formula & space group & case & functional & remark & highest Γ-point phonon frequency [cm⁻¹] \\
\hline
Ga₃PAs₂ & Imm2, No. 44 & - & GFN1-xTB (tight binding) & without LO-TO splitting & 308 \\
InAlPAs & R3m & +6.75% shear strain between [1-100] and [0001] & GFN1-xTB (tight binding) & without LO-TO splitting & 382 \\